{"formula": "AlN", "case": "Hf-vacancy pair (Hf_Al–v_Al), q = -2", "xc": "r²SCAN", "remark": "such values missed their lab check", "defect-induced change in the 1s binding energy of one nitrogen atom 1.6 Å from the center of the defect (initial-state model, relative to the perfect crystal) [eV]": -1.81, "defect-induced change in the 1s binding energy of one nitrogen atom 1.8 Å from the center of the defect (initial-state model, relative to the perfect crystal) [eV]": -1.36, "N 1s binding-energy shift from the defect-free crystal in the initial-state approximation (average of 2 atoms 2.7 Å from the defect center) [eV]": -0.77, "N 1s binding-energy shift from the defect-free crystal in the initial-state approximation (average of 2 atoms 3.0 Å from the defect center) [eV]": -2.56, "defect-induced change in the 1s binding energy of one nitrogen atom 3.4 Å from the center of the defect (initial-state model, relative to the perfect crystal) [eV]": -0.69, "defect-induced change in the 1s binding energy of one nitrogen atom 4.2 Å from the center of the defect (initial-state model, relative to the perfect crystal) [eV]": -0.93}
{"formula": "BN", "sg": "F-43m", "case": "Mg-vacancy pair (Mg_B–v_N), q = +2", "xc": "r²SCAN", "remark": "such values missed their lab check", "N 1s binding-energy shift from the defect-free crystal in the initial-state approximation (average of 3 atoms 2.3 Å from the defect center) [eV]": -0.56, "N 1s binding-energy shift from the defect-free crystal in the initial-state approximation (average of 6 atoms 2.6 Å from the defect center) [eV]": 1.88, "N 1s binding-energy shift from the defect-free crystal in the initial-state approximation (average of 3 atoms 3.0 Å from the defect center) [eV]": 1.91}